At the PBEsol level, CuMgRbTe₂ (space group I4̄m2) shows a density of 4.932 g/cm^3, a mean nearest-neighbour distance of 2.941 Å, an a-axis lattice constant of 4.358 Å, a lattice parameter c of 15.19 Å and a mean bond length between the Cu site and its 8 nearest neighbours of 2.910 Å.
According to HSE06, CuS (space group P2₁/c) (at the lattice parameters of AuS) has a theoretical energy band gap of 0.0 eV.
At the HISS+SOC level, OsV₅Si₂ (space group P4̄m2) shows a density of electronic states g(E) within roughly 0.2 eV on either side of the Fermi level of 0.327 states/eV per atom.
According to r²SCAN, Ge2SnS3 (space group Pmmn) has a density of 4.229 g/cm^3, a mean nearest-neighbour distance of 2.430 Å, an a-axis lattice constant of 3.943 Å, a b lattice parameter of 11.83 Å, a lattice parameter c of 6.064 Å and a mean bond length between the Ge site and its 6 nearest neighbours of 2.840 Å.